{"compound": "(1 1 0) K₂YO₆I surface", "space_group": "Fm3̄m, No. 225", "system": "film 8.7 angstroms in thickness", "method": "HSE12", "ionization energy [eV]": 6.8}
{"compound": "(112̄0) ordered Cd₀.₈Zn₀.₂Se₀.₄Te₀.₆ surface", "space_group": "R3m, No. 160", "system": "film 6.6 angstroms in thickness", "method": "AM05", "ionization energy [eV]": 5.4}
{"compound": "(112̄0) ordered MgS₀.₅Te₀.₅ surface", "space_group": "R3m, No. 160", "system": "film 8.5 angstroms in thickness", "method": "PBEsol+SOC", "ionization energy [eV]": 5.6}
{"compound": "(1 0 0) CaAuBiSe₃ surface", "space_group": "P2₁/m, No. 11", "system": "film 15.1 angstroms in thickness", "method": "HSEsol", "ionization energy [eV]": 5.3}